DFT-PBEsol gives CsRbNa4As2 in Pmm2 a ΔHf of -0.36 eV per atom.